Computed values

SnIn₃Au₂ [R3m, No. 160] / DFT-PBEsol / DOS near EF (about ±0.4 eV) 0.339 states/eV per atom
tungsten disilicide [Fddd, No. 70] / PET-OMat-S (machine-learned potential) / formation enthalpy 0.05 eV atom⁻¹ [measured: WSi2 (I4/mmm): formation enthalpy -0.323 eV/atom (298 K)]